Relaxed structures from a DFT study of Mn on Al's site at the As core of the 90° Shockley partial in AlAs (F-43m)

They can include metastable forms and reference structures, such as a clean host or a free molecule. Learned potentials proposed many of the starting structures, and made any amorphous part.

The defect in the dipole's cell (Al287As288Mn, charge -3, net moment 5 μB), relaxed in r2SCAN:
576
Lattice="19.6482 -19.728 0.0167 22.0094 19.728 -0.0284 0 0 16.0645" pbc="T T T"
As 20.44 -16.854 0.033
Al 22.734 -16.023 0.028
As 15.675 -13.567 0.021
As 22.637 -13.56 0.015
Al 17.998 -12.743 0.02
As 10.989 -10.262 0.028
As 17.977 -10.274 0.014
Al 20.3 -9.451 0.009
Al 13.323 -9.429 0.006
As 20.342 -6.987 0.006
Al 29.556 -6.2 0.006
Al 8.611 -6.123 0.024
Al 15.716 -6.148 0.004
As 36.291 -3.81 0.011
As 8.519 -3.666 0.027
As 15.849 -3.69 -0.002
Al 3.817 -2.866 0.028
Al 18.21 -2.868 0.001
As 18.576 -0.425 -0.004
As 38.291 -0.436 -0.001
Al 7.934 0.403 0.047
As 35.457 2.805 0.011
As 21.198 2.879 -0.007
Al 30.646 3.659 0.029
Al 37.774 3.687 0.004
Al 16.692 3.763 -0.005
As 30.643 6.147 0.031
As 16.756 6.205 -0.002
As 23.639 6.174 -0.004
Al 19.055 7.008 -0.003
Al 25.975 6.986 -0.001
Al 32.989 6.968 0.003
As 19.066 9.458 0.004
As 26.001 9.454 0.002
Al 14.461 10.223 0.012
Al 21.369 10.282 0
Al 28.329 10.282 0.009
As 14.434 12.659 0.044
As 21.324 12.739 0.004
As 28.299 12.75 0
Al 16.725 13.484 0.003
Al 23.631 13.564 0
As 23.519 16.022 0
Al 18.888 16.83 0.001
As 3.465 -0.417 0.098
Al 1.133 0.417 0.057
Al 31.967 -2.99 0.19
Al 13.979 0.616 0.253
As 32.556 -0.613 0.721
Al 11.656 0.606 1.363
As 34.797 -0.633 1.837
As 12.26 -3.575 1.864
As 28.834 -0.469 1.87
Al 24.386 0.424 1.926
As 10.972 2.932 1.923
As 16.974 -16.849 2.036
Al 19.282 -16.021 2.037
As 19.173 -13.56 2.027
As 26.067 -13.526 1.995
Al 14.47 -12.773 2.028
Al 21.482 -12.738 2.021
As 14.474 -10.283 2.021
As 21.452 -10.277 2.014
As 28.338 -10.279 1.993
Al 16.809 -9.453 2.022
Al 30.655 -9.522 2.001
Al 9.83 -9.399 2.039
Al 23.76 -9.446 2.01
As 30.646 -7.096 2.002
As 16.855 -6.98 2.024
As 23.792 -6.99 2.005
As 9.842 -6.903 2.03
Al 19.193 -6.16 2.014
Al 26.106 -6.177 1.996
Al 12.192 -6.06 1.959
As 5.034 -3.671 2.044
As 19.332 -3.697 2.017
As 26.204 -3.718 1.982
Al 35.163 -3.058 2.039
Al 21.676 -2.859 1.997
Al 28.521 -2.925 1.983
Al 14.703 -2.816 1.99
As 22.025 -0.409 1.983
Al 17.546 0.412 2.034
Al 39.328 0.423 2.018
As 4.231 2.87 2.015
As 17.771 2.874 2.005
As 24.7 2.877 1.983
Al 34.184 3.557 2.014
Al 20.077 3.708 2.007
Al 27.078 3.666 1.984
Al 6.491 3.755 1.972
Al 13.239 3.795 1.97
As 27.146 6.146 2.002
As 34.146 6.072 2.006
As 13.3 6.229 2.001
As 20.18 6.169 2.009
Al 8.716 7.012 1.957
Al 15.608 6.992 2.008
Al 22.495 6.998 2.008
Al 29.488 6.975 2.041
As 15.613 9.432 2.022
As 22.523 9.461 2.012
As 29.513 9.463 2.022
Al 17.909 10.257 2.018
Al 24.843 10.286 2.013
As 17.866 12.704 2.029
As 24.811 12.752 2.013
Al 20.153 13.549 2.015
Al 27.131 13.593 2.014
As 20.039 16.004 2.016
Al 22.323 16.847 2.007
As 22.006 19.303 2.017
Al 32.945 -6.324 2.101
Al 7.359 -2.792 2.071
As 15.272 -0.421 2.066
Al 4.655 0.423 2.08
As 31.749 2.787 2.089
As 32.91 -3.908 2.214
As 7.035 -0.342 2.192
Al 31.095 0.383 2.356
As 11.798 -0.388 3.68
Al 11.203 -2.759 3.935
Al 27.737 0.386 3.869
As 20.44 -16.854 4.045
Al 22.739 -16.027 4.041
As 15.673 -13.574 4.034
As 22.629 -13.569 4.029
Al 17.996 -12.748 4.032
Al 24.927 -12.743 4.019
As 10.992 -10.277 4.039
As 17.977 -10.281 4.026
As 24.885 -10.292 4.016
Al 20.298 -9.458 4.021
Al 27.189 -9.491 4.005
Al 13.315 -9.406 4.021
As 27.185 -7.054 4.006
As 20.342 -6.996 4.016
As 13.338 -6.911 3.999
Al 29.504 -6.328 4.008
Al 22.659 -6.161 4.01
Al 15.697 -6.124 4.03
Al 8.686 -6.009 4.043
As 29.498 -3.916 3.98
As 15.804 -3.656 4.038
As 22.788 -3.703 4.001
As 8.718 -3.491 4.049
Al 3.79 -2.872 4.042
Al 18.189 -2.852 4.022
Al 25.113 -2.876 3.99
As 3.444 -0.42 4.038
As 25.412 -0.422 3.967
As 38.13 -0.427 3.97
Al 1.115 0.417 4.037
Al 14.094 0.393 4.04
Al 20.928 0.419 4.025
Al 35.74 0.389 3.976
As 28.224 2.827 4.011
As 35.447 2.845 4.015
As 14.328 2.865 3.965
As 21.217 2.875 4.008
As 7.568 3.012 4.005
Al 16.627 3.691 4.005
Al 23.554 3.701 4.002
Al 37.781 3.683 4.007
Al 9.869 3.783 3.954
As 16.724 6.15 4.017
As 9.861 6.226 3.959
As 23.656 6.169 4.009
Al 12.159 7.015 4.004
Al 19.028 6.979 4.017
Al 25.992 6.987 4.013
Al 32.994 6.951 4.021
As 12.151 9.446 4.009
As 19.051 9.436 4.026
As 26.027 9.466 4.015
Al 14.466 10.21 4.041
Al 21.355 10.272 4.02
Al 28.357 10.32 4.026
As 21.311 12.731 4.025
As 28.362 12.809 4.016
Al 16.714 13.508 4.046
Al 23.617 13.558 4.018
As 23.498 16.016 4.018
Al 18.869 16.847 4.017
As 36.272 -3.772 4.088
As 18.581 -0.409 4.079
Al 30.64 3.624 4.103
As 30.647 6.116 4.061
As 14.444 12.636 4.083
Al 31.724 -3.03 4.188
Al 8.055 0.614 4.281
As 31.208 -0.618 4.602
Al 10.374 0.605 5.389
As 28.9 -0.632 5.75
As 10.985 2.938 5.941
As 19.16 -13.57 6.044
As 26.063 -13.528 6.041
Al 21.472 -12.75 6.038
Al 14.509 -12.731 6.045
As 14.491 -10.254 6.027
As 21.439 -10.289 6.032
As 28.336 -10.283 6.014
Al 23.746 -9.46 6.021
Al 30.648 -9.501 6.033
Al 9.832 -9.411 6.049
Al 16.823 -9.444 6.034
As 30.629 -7.074 6.04
As 16.868 -6.979 6.025
As 23.768 -7.007 6.02
As 9.843 -6.913 6.045
Al 19.203 -6.161 6.025
Al 26.081 -6.21 6.016
Al 12.19 -6.063 6.028
As 26.152 -3.761 6.006
As 5.012 -3.7 6.036
As 19.342 -3.703 6.018
As 12.251 -3.573 6.028
Al 28.476 -3.047 5.993
Al 21.684 -2.866 6.016
Al 7.324 -2.809 6.039
As 34.821 -0.459 6.036
As 22.046 -0.42 6.021
Al 24.379 0.421 6.012
Al 39.259 0.408 6.011
As 4.218 2.874 6.038
As 17.748 2.866 6.017
As 24.695 2.876 6.013
Al 13.272 3.73 5.982
Al 20.068 3.692 6.012
Al 27.065 3.671 6.016
Al 6.489 3.753 6.037
As 27.144 6.148 6.024
As 13.295 6.18 6
As 20.176 6.155 6.02
As 34.199 6.158 6.032
Al 8.717 7.005 5.978
Al 15.597 6.979 6.028
Al 22.492 6.985 6.016
As 15.609 9.422 6.05
As 22.521 9.448 6.022
As 29.513 9.457 6.036
Al 17.903 10.26 6.036
Al 24.84 10.272 6.021
As 24.803 12.735 6.02
Al 20.147 13.563 6.031
Al 27.12 13.573 6.017
As 20.028 16.022 6.033
Al 22.315 16.859 6.024
As 21.988 19.316 6.012
As 16.948 -16.856 6.052
Al 19.264 -16.035 6.05
Al 32.927 -6.273 6.09
Al 35.087 -2.918 6.074
Al 14.665 -2.794 6.065
As 6.758 -0.409 6.11
Al 4.484 0.412 6.077
Al 17.382 0.418 6.071
As 31.951 2.842 6.099
Al 34.276 3.681 6.061
Al 29.49 6.968 6.061
As 17.861 12.71 6.054
As 32.869 -3.849 6.154
As 14.994 -0.348 6.187
Al 32.544 0.427 6.335
As 10.227 -0.405 7.686
Al 10.84 -2.785 7.942
Al 28.052 0.346 7.909
As 22.626 -13.569 8.047
Al 24.914 -12.712 8.035
As 17.975 -10.274 8.047
As 24.882 -10.269 8.033
Al 20.297 -9.454 8.042
Al 27.192 -9.479 8.022
Al 13.323 -9.434 8.041
As 13.367 -6.956 8.015
As 20.338 -6.99 8.039
As 27.188 -7.042 8.027
Al 29.493 -6.266 8.048
Al 22.659 -6.16 8.033
Al 15.717 -6.15 8.036
As 29.52 -3.848 8.039
As 15.853 -3.692 8.03
As 22.794 -3.7 8.027
Al 18.215 -2.87 8.032
Al 25.122 -2.854 8.017
As 18.585 -0.428 8.023
As 25.582 -0.422 7.956
As 38.192 -0.422 8.043
Al 20.909 0.418 8.01
As 28.274 2.819 7.993
As 7.632 2.879 8.018
As 21.203 2.872 8.022
As 14.409 3.015 8.016
Al 23.542 3.702 8.018
Al 37.772 3.686 8.046
Al 9.886 3.769 7.955
Al 16.693 3.76 8.029
As 9.857 6.211 7.983
As 16.757 6.201 8.036
As 23.643 6.166 8.026
Al 12.164 6.99 8.008
Al 19.055 7.006 8.029
Al 25.979 6.976 8.03
As 12.156 9.426 8.015
As 26.004 9.446 8.031
As 19.069 9.455 8.037
Al 21.369 10.285 8.03
Al 28.33 10.28 8.04
As 21.324 12.742 8.032
As 28.3 12.748 8.031
Al 23.63 13.567 8.028
As 23.518 16.025 8.023
Al 18.848 16.853 8.04
As 20.43 -16.857 8.059
Al 22.725 -16.03 8.057
As 15.675 -13.567 8.058
Al 17.996 -12.743 8.055
As 10.991 -10.274 8.062
Al 8.612 -6.125 8.055
As 8.521 -3.668 8.058
As 36.231 -3.733 8.086
Al 3.815 -2.863 8.054
As 3.451 -0.416 8.116
Al 1.112 0.413 8.062
Al 7.936 0.403 8.077
As 35.459 2.825 8.066
Al 30.674 3.582 8.102
As 30.662 6.092 8.058
Al 32.995 6.953 8.051
Al 14.454 10.243 8.052
As 14.416 12.684 8.089
Al 16.693 13.548 8.051
Al 31.776 -2.944 8.153
As 31.447 -0.58 8.152
Al 35.809 0.343 8.157
Al 13.979 0.617 8.284
Al 11.656 0.608 9.396
As 12.261 -3.576 9.896
As 26.068 -13.526 10.026
As 21.447 -10.282 10.048
As 28.341 -10.277 10.026
Al 23.753 -9.452 10.045
Al 30.659 -9.511 10.038
As 30.647 -7.087 10.037
As 23.78 -6.998 10.042
Al 19.194 -6.161 10.049
Al 26.09 -6.187 10.035
Al 12.192 -6.061 9.991
As 26.179 -3.734 10.03
Al 21.676 -2.861 10.033
Al 28.488 -2.922 10.037
Al 14.704 -2.817 10.02
As 28.805 -0.48 10.041
As 22.022 -0.412 10.018
Al 24.388 0.411 9.955
Al 39.337 0.416 10.03
As 4.228 2.869 10.044
As 10.973 2.934 9.956
As 17.773 2.87 10.036
As 24.704 2.868 10.014
Al 20.079 3.704 10.034
Al 27.087 3.651 10.013
Al 6.49 3.755 10.003
Al 13.239 3.798 10.002
As 27.15 6.136 10.027
As 13.299 6.232 10.034
As 20.183 6.164 10.037
Al 8.717 7.014 9.99
Al 15.606 7 10.041
Al 22.496 6.996 10.035
As 22.525 9.459 10.039
As 29.515 9.453 10.045
Al 17.906 10.266 10.041
Al 24.844 10.287 10.038
As 17.863 12.713 10.042
As 24.812 12.753 10.039
Al 20.151 13.556 10.039
Al 27.132 13.595 10.042
As 20.038 16.008 10.031
Al 22.321 16.848 10.028
As 22.015 19.303 10.029
As 16.971 -16.851 10.073
Al 19.275 -16.025 10.069
As 19.172 -13.562 10.06
Al 14.47 -12.773 10.069
Al 21.479 -12.742 10.054
As 14.475 -10.282 10.056
Al 16.809 -9.452 10.057
Al 9.831 -9.403 10.07
As 16.855 -6.98 10.057
As 9.843 -6.905 10.061
Al 32.917 -6.207 10.112
As 5.034 -3.669 10.07
As 19.332 -3.698 10.051
Al 7.359 -2.791 10.1
Al 35.109 -2.815 10.098
As 15.274 -0.422 10.095
As 34.598 -0.441 10.104
Al 4.65 0.423 10.1
Al 17.549 0.409 10.061
Al 34.202 3.544 10.089
As 34.153 6.067 10.054
Al 29.495 6.96 10.057
As 15.61 9.442 10.054
As 32.87 -3.772 10.177
As 7.032 -0.341 10.219
As 31.79 2.736 10.15
Al 31.222 0.285 10.357
As 11.798 -0.387 11.711
As 24.887 -10.291 12.049
Al 27.192 -9.489 12.037
As 27.19 -7.054 12.04
As 13.337 -6.91 12.032
Al 29.508 -6.32 12.043
Al 22.658 -6.161 12.048
As 29.511 -3.914 12.019
As 22.783 -3.704 12.044
Al 25.107 -2.879 12.036
Al 11.203 -2.759 11.965
As 25.371 -0.424 12.022
As 38.278 -0.423 12.044
Al 35.911 0.349 11.956
Al 27.681 0.402 11.96
As 14.328 2.865 11.995
As 21.214 2.875 12.039
As 7.568 3.014 12.037
Al 16.627 3.69 12.034
Al 23.551 3.703 12.024
Al 9.869 3.786 11.986
As 16.725 6.149 12.044
As 9.863 6.231 11.992
As 23.656 6.172 12.036
Al 12.161 7.022 12.037
Al 19.03 6.977 12.042
Al 25.991 6.993 12.032
As 19.054 9.433 12.045
As 12.155 9.454 12.043
As 26.026 9.471 12.041
Al 21.357 10.271 12.046
Al 28.358 10.32 12.048
As 21.314 12.729 12.046
As 28.361 12.81 12.044
Al 23.619 13.558 12.045
As 23.501 16.016 12.04
Al 18.887 16.851 12.043
As 20.441 -16.854 12.075
Al 22.739 -16.028 12.072
As 15.684 -13.567 12.07
As 22.631 -13.569 12.061
Al 18.001 -12.743 12.066
Al 24.928 -12.742 12.05
As 10.991 -10.274 12.073
As 17.981 -10.278 12.06
Al 20.3 -9.456 12.056
Al 13.314 -9.404 12.054
As 20.341 -6.995 12.053
Al 15.697 -6.124 12.063
Al 8.685 -6.007 12.072
As 36.285 -3.762 12.052
As 15.802 -3.656 12.071
As 8.716 -3.489 12.079
Al 3.792 -2.872 12.069
Al 18.186 -2.852 12.055
As 3.454 -0.42 12.063
As 18.575 -0.41 12.111
Al 1.129 0.418 12.053
Al 14.095 0.392 12.07
Al 20.918 0.42 12.053
As 28.214 2.836 12.051
As 35.474 2.823 12.083
Al 30.64 3.624 12.131
Al 37.776 3.689 12.051
As 30.643 6.12 12.079
Al 32.991 6.953 12.055
Al 14.46 10.248 12.059
As 14.433 12.684 12.079
Al 16.716 13.53 12.051
Al 31.729 -2.99 12.218
Al 8.051 0.614 12.311
As 31.309 -0.587 12.736
Al 10.371 0.605 13.419
As 28.954 -0.608 13.775
As 28.343 -10.275 14.046
Al 26.097 -6.201 14.05
As 26.184 -3.753 14.044
Al 28.506 -3.009 14.011
As 34.923 -0.524 13.978
Al 24.335 0.439 14.037
Al 39.37 0.418 14.047
As 10.985 2.937 13.972
As 17.748 2.868 14.048
As 24.68 2.889 14.044
Al 13.273 3.729 14.013
Al 20.067 3.695 14.042
Al 27.045 3.703 14.029
As 13.296 6.179 14.03
As 20.176 6.158 14.05
Al 8.72 7.011 14.012
Al 22.493 6.987 14.044
Al 27.119 13.572 14.048
As 16.967 -16.855 14.09
Al 19.275 -16.028 14.086
As 19.17 -13.564 14.077
As 26.066 -13.524 14.073
Al 14.505 -12.728 14.073
Al 21.48 -12.744 14.071
As 14.492 -10.251 14.059
As 21.447 -10.283 14.066
Al 23.755 -9.453 14.054
Al 30.654 -9.492 14.068
Al 9.831 -9.403 14.078
Al 16.823 -9.442 14.066
As 30.651 -7.061 14.07
As 16.867 -6.978 14.058
As 23.782 -7 14.055
As 9.841 -6.906 14.077
Al 32.949 -6.259 14.115
Al 19.201 -6.161 14.059
Al 12.189 -6.06 14.06
As 5.01 -3.7 14.068
As 19.335 -3.703 14.054
As 12.249 -3.571 14.06
Al 21.675 -2.865 14.052
Al 35.173 -2.94 14.065
Al 7.322 -2.808 14.071
Al 14.664 -2.793 14.097
As 6.756 -0.408 14.143
As 22.016 -0.417 14.061
Al 4.481 0.413 14.111
Al 17.378 0.42 14.103
As 4.219 2.875 14.07
As 31.89 2.892 14.137
Al 34.238 3.672 14.073
Al 6.49 3.755 14.07
As 27.136 6.173 14.052
As 34.199 6.158 14.065
Al 15.596 6.984 14.051
Al 29.485 6.984 14.075
As 15.607 9.43 14.062
As 22.52 9.45 14.052
As 29.51 9.47 14.063
Al 17.908 10.25 14.054
Al 24.839 10.274 14.05
As 17.872 12.695 14.052
As 24.801 12.737 14.051
Al 20.156 13.552 14.058
As 20.049 16.007 14.054
Al 22.333 16.852 14.055
As 22.065 19.314 14.059
As 32.928 -3.833 14.17
As 14.992 -0.347 14.219
Mn 32.699 0.521 14.5
As 10.225 -0.404 15.719
Al 27.961 0.411 15.867
As 13.366 -6.952 16.047
Al 25.128 -2.856 16.038
Al 10.838 -2.784 15.975
As 25.555 -0.411 15.97
Al 35.954 0.347 15.962
Al 20.895 0.426 16.049
As 28.245 2.862 16.012
As 14.409 3.014 16.047
Al 9.886 3.767 15.987
As 9.857 6.209 16.015
Al 12.164 6.985 16.039
As 12.158 9.42 16.046
Al 24.925 -12.697 16.067
As 24.902 -10.248 16.064
Al 27.215 -9.447 16.054
As 27.241 -6.996 16.059
Al 22.664 -6.157 16.063
As 22.798 -3.695 16.057
As 29.636 -3.742 16.058
As 7.631 2.878 16.051
Al 23.534 3.712 16.051
